First-principles data

## Mg3(BO3)F3 in P63/m, at 600 K
DFT (r2SCAN) results
lattice component of thermal conductivity (κl): 6.3 W/m-K
isotopically pure lattice thermal conductivity: 6.4 W/m-K
lattice thermal conductivity at a crystallite size of 100 nm: 5.4 W/m-K
lattice thermal diffusivity: 1.8 mm²/s
CV: 3.56 MJ/(m³ K)
anharmonic phonon line width in % of frequency (heat-capacity-weighted average): 2.4

## CsHoZnSe₃ in No. 63, 600 K
r2SCAN+rVV10 results
κ_lat (a axis): 1.2 W/m-K
b-axis lattice thermal conductivity: 0.35 W/m-K
c-axis lattice thermal conductivity: 0.74 W/m-K

## CoGaV₃Se₈ in No. 160, 600 K
DFT (r2SCAN) results
κ_lat (a axis): 3.0 W/m-K
b-axis lattice thermal conductivity: 3.0 W/m-K
c-axis lattice thermal conductivity: 2.1 W/m-K

## Ba₄ZrN₄ in No. 2, 300 K
DFT (r2SCAN) results
lattice component of thermal conductivity (κl): 1.0 W/m-K
isotopically pure lattice thermal conductivity: 1.0 W/m-K
lattice thermal conductivity at a crystallite size of 100 nm: 0.95 W/m-K
lattice thermal diffusivity: 0.64 mm²/s
CV: 1.63 MJ/(m³ K)
anharmonic phonon line width in % of frequency (heat-capacity-weighted average): 6.7

## ordered GaAs₀.₇₅P₀.₂₅ in No. 215, 300 K
DFT (r2SCAN) results
lattice component of thermal conductivity (κl): 38 W/m-K
isotopically pure lattice thermal conductivity: 39 W/m-K
lattice thermal conductivity at a crystallite size of 100 nm: 13 W/m-K
lattice thermal diffusivity: 22 mm²/s
CV: 1.72 MJ/(m³ K)
anharmonic phonon line width in % of frequency (heat-capacity-weighted average): 0.57

## Ca₂Al₂SiO₇ in No. 4, 300 K
DFT (r2SCAN) results
κ_lat (a axis): 1.5 W/m-K
b-axis lattice thermal conductivity: 2.3 W/m-K
c-axis lattice thermal conductivity: 2.1 W/m-K

## CuScZrS₄ in No. 74, 600 K
DFT (r2SCAN) results
κ_lat (a axis): 2.7 W/m-K
b-axis lattice thermal conductivity: 2.5 W/m-K
c-axis lattice thermal conductivity: 2.4 W/m-K

## SnSi2S6 in C2/c, at 300 K
DFT (r2SCAN) results
κ_lat (a axis): 2.9 W/m-K
b-axis lattice thermal conductivity: 2.5 W/m-K
c-axis lattice thermal conductivity: 2.6 W/m-K